Au7In3 (P-3c1, #165) / DFT (r2SCAN) / colour CIELAB (L*): 88 / colour CIELAB (a*): -1 / colour CIELAB (b*): 1 / colour CIELAB (C*): 1